r2SCAN run on hafnium carbide (HfC) [Fm-3m], cobalt diffusing by the vacancy mechanism, substitutional on the Hf site, paired with V_Hf finished: Bader charge on Co at the saddle point = 0.63 e, local magnetic moment on Co in the transition state = 1.57 μB, V_rel (saddle point) = 3.2 Å^3, shortest Co–C separation in the transition-state geometry = 2.04 Å
r2SCAN run on titanium monosilicide (TiSi) [Pnma], cobalt at the silicon position (Co_Si) finished: q_Bader(Co) = -1.32 e, magnetic moment on the Co atom = 1.10 μB, Ω_rel = 0.0 Å^3, d_min(Co-Si) = 2.31 Å, d_min(Co-Ti) = 2.50 Å
r2SCAN run on an extra Co atom in amorphous MgSiO3, charge +1, mean over cells (remark: a learned potential made the glass) finished: atoms-in-molecules charge of Co in the pre-migration state = 0.74 e, net magnetic moment (spin) before the hop = 2 μB, closest-atom distance from Co at the starting site for migration = 1.87 Å, deformation energy of the glass, initial site of the hop = 0.72 eV